Computed values

compound	system	method	remark	result
vapor-phase oxidative addition (OA) step W(CO)5 + HBr → WHBr(CO)5	-	ωB97X-D3(BJ)	the path may end in a higher isomer of the product	Br···H distance for the cleaved bond in the product 4.12 Å; BO_Mayer(Br–H) of the broken bond in the product 0.03; W–Br internuclear separation for the product's new bond 2.60 Å; Mayer's bond order for the new tungsten-bromine bond in the reaction product 0.79; W–H internuclear separation for the product's new bond 1.72 Å; Mayer's bond order for the new tungsten-hydrogen bond in the reaction product 0.68
the transition state of the gas-phase oxidative addition Pt(CH3)2(cod) + HBr → PtH(CH3)2(cod)Br	singlet path; cod: 1,5-cyclooctadiene	ωB97X-D3(BJ)	-	d(Br–H) of the breaking bond 1.77 Å; Mayer bond order of the breaking Br–H bond 0.43; distance between the Pt and Br atoms of the bond being made 2.75 Å; forming-bond Pt-Br Mayer BO 0.35; distance between the Pt and H atoms of the bond being made 1.66 Å; forming-bond Pt-H Mayer BO 0.46
gas-phase abstraction SiH(N(CH3)2)3 + Br → SiH(N(CH2)(CH3))(N(CH3)2)2 + HBr	-	ωB97X-D3(BJ)	-	new Br–H bond length in the second product 1.42 Å; BO_Mayer(Br–H) of the new bond in product 2 0.99; Hirshfeld charge on Br in the second product -0.10 e